{"compound": "beta-Ga2O3", "system": "complex of a S atom occupying an O lattice site and a Ga monovacancy, Ga site with 4 O neighbours at a mean 1.84 Å and O site with 3 Ga neighbours at a mean 1.87 Å, magnetic moment 0 μ_B at q = +3 and 1 μ_B at q = +2", "method": "r2SCAN meta-GGA", "remark": "it has rearranged away from the named sites; the same atoms are lower as another defect; one charge is never the lowest (negative U); one vibration describes it poorly; from an extrapolated curve; such barriers missed their lab check, and real ones can be far lower", "classical capture barrier from the configuration-coordinate curves (electron capture at charge +3) [eV]": 0.16, "Marcus capture barrier (electron capture at charge +3) [eV]": 0.15}
{"compound": "cubic C", "space_group": "Fd-3m", "system": "C self-interstitial, N↑ − N↓ equivalent to 1 μB at q = -1 and 0 μB at q = -2, higher-lying local minimum at q = -1", "method": "r2SCAN meta-GGA", "remark": "one charge would lose its carrier to a band; such barriers missed their lab check, and real ones can be far lower", "classical capture barrier from the configuration-coordinate curves (electron capture at charge -1) [eV]": 0.04, "Marcus capture barrier (electron capture at charge -1) [eV]": 0.04}
{"compound": "beta-Si3N4", "system": "complex of a Si monovacancy and a H interstitial, N↑ − N↓ equivalent to 0 μB at q = -1 and 1 μB at q = -2, higher-lying local minimum at q = -2", "method": "DD-r2SCAN", "remark": "a lower electronic state was found; one charge is never the lowest (negative U); the carrier moves to other atoms on the way, and a lower barrier may exist; one vibration describes it poorly; such barriers missed their lab check, and real ones can be far lower", "classical capture barrier from the configuration-coordinate curves (electron capture at charge -1) [eV]": 0.24, "Marcus capture barrier (electron capture at charge -1) [eV]": 0.11}
{"compound": "diamond cubic Si", "space_group": "Fd-3m", "system": "complex of a substitutional N dopant and a substitutional Sn dopant, total magnetization (μB): 1 for q = 0, 0 for q = -1", "method": "HISS", "remark": "such barriers missed their lab check, and real ones can be far lower", "classical capture barrier from the configuration-coordinate curves (electron capture at charge 0) [eV]": 0.00, "Marcus capture barrier (electron capture at charge 0) [eV]": 0.00, "Marcus capture barrier (hole capture at charge -1) [eV]": 1.00}